First-principles data

compound  symmetry  functional  computed energy gap [eV]
MgHgF4  Cmmm  HSE06  4.12
LiBaSeF  P4/nmm  r2SCANh  4.26